Calculated properties

bare W(110) slab, reaction C3H7O* + H2 → iPrOH + H* at a full inhibitor layer of isopropanol (bound by iPrOH → C3H7O* + ½ H2; 4.0 per nm²), cell footprint 1.48 nm², gas pressure set to 10 Pa / transition-state theory on optB88-vdW//r2SCAN+rVV10 (remark: r2SCAN+rVV10 missed its lab check on layers' densities and losses; a barrierless path may exist; a higher saddle may lie on the way) / log10 of the backward rate constant (s⁻¹) at 250 °C 12.4 / lg of the reactive collision probability at the surface at 250 °C -7.5
clean TiN(100) surface, reaction WCl5 → WCl4* + Cl* at a full inhibitor layer of aniline (bound by aniline → C6H6N* + ½ H2; 4.5 per nm²), cell footprint 1.78 nm², gas pressure set to 10 Pa / transition-state theory on rev-vdW-DF2//r2SCAN+rVV10 (remark: not checked against measurements; from a constrained structure, not a true saddle; the top may be a constrained point on the way into the layer; with estimated vibrations) / log10 of the backward rate constant (s⁻¹) at 400 °C 6.1
bare Cu(111), reaction HfCp(NMe2)3 → C11H22HfN3* + H* (by C-H scission; HfCp(NMe2)3 = (cyclopentadienyl)tris(dimethylamido)hafnium) at a full inhibitor layer of thiophene (bound by thiophene → C4H3S* + ½ H2; 4.7 per nm²), less one molecule per cell,, 1.48 nm² cell, gas at 10 Pa / transition-state theory on r2SCAN+rVV10 (remark: not checked against measurements; a product has no bond to the surface, and might desorb; with estimated vibrations) / log10 of the backward rate constant (s⁻¹) at 250 °C 10.8